DFT results

When cubic Mo1 Nb2 V1 (space group Fm-3m, #225) is calculated with DFT-PBEsol, the lowest Γ-point phonon frequency excluding acoustic modes (imaginary reported as negative) is 211.9 cm⁻¹.

We ran DFT-PBEsol on orthorhombic Bi2 Ca3 H1 Na1 (space group Immm, #71) and found that its lowest Γ-point phonon frequency excluding acoustic modes (imaginary reported as negative) is -93.32 cm⁻¹.